Computed values

A Pb-on-As substitution (Pb_As) (5-fold site) in monoclinic LaAs5 (No. 11) (1/30 substitution) was studied in SG4 (remark: doubtful: it includes the strain energy of another functional's geometry), where its energy of substitution equals 0.6 eV.
Within BLYP, a (110) slab of NaMnSi2O6 clinopyroxene (12.6 Å thin film) (remark: doubtful: it includes the strain energy of another functional's geometry) is found to have an E_surf of 0.6 J/m^2.
Within PET-OMat-S (machine-learned potential), Mg2HgZnS4 (I-42m) is found to have an average volume per atom of 23 A^3/atom.
A (010) slab of monoclinic Na6CdGe2 (No. 12) (7.8 Å thin film) was studied in vdW-DF-cx, where its E_vac − E_F equals 2.4 eV.
Within GGA-PBEsol, Au substituting for Ru in Ru2IrCuAl2 (P4/mmm) (1 in 8) (remark: doubtful) is found to have an energy of substitution of -0.4 eV.
A (110) slab of tetragonal Co3Zn (No. 123) (3.6 Å thin film) was studied in PBEsol+SOC, where its calculated energy band gap equals 0.0 eV.
Within r²SCAN+rVV10, a Fe-on-Zn substitution (Fe_Zn) in ilmenite ZnSnO3 (1/8 substitution) is found to have a calculated gap between the highest occupied and lowest unoccupied levels of 0.000 eV.
tetragonal EuZn2Ga2 (No. 129) was studied in HISS (remark: doubtful), where its mean density of states in a window of roughly ±0.4 eV centred on E_F equals 0.307 states/eV per atom.
A slab cut parallel to the (110) plane of NbMo (thickness ~9 Å, Ti replacing the outermost Nb atoms) was studied in HSE (remark: doubtful), where its mean density of states in a window of roughly ±0.2 eV centred on E_F equals 0.872 states/eV per atom.
Within r²SCAN+SOC, a (100) slab of tetragonal BaZn2InSn (No. 129) (9.3 Å thin film) is found to have an E_vac − E_F of 3.5 eV.
Within HSE, the (110) surface of Nb4WMo5 (P4/mmm) (4.5 Å film) is found to have a calculated energy band gap of 0.0 eV.
A (11-20) slab of rhombohedral FePt2Au (No. 166) (5.5 Å thin film) was studied in r²SCAN+rVV10, where its mean density of states in a window of roughly ±0.2 eV centred on E_F equals 0.621 states/eV per atom, its spin polarization around the Fermi energy equals -51.10 % and its largest local spin magnetic moment μ_spin equals 3.428 μB.